Simulation summary

pristine InP(110) after adsorption of 4.1 HF/nm² (1.47 nm² slab cell) was studied in r²SCAN+rVV10 (remark: a rebuilt layer, which a real surface needn't reach; from a provisional projection), where its arithmetic mean of the H-P ICOHP over added H atoms bonded to 1 P equals -6.44 eV and its mean ICOBI per H–P bond, added H with 1 P neighbors equals 0.96.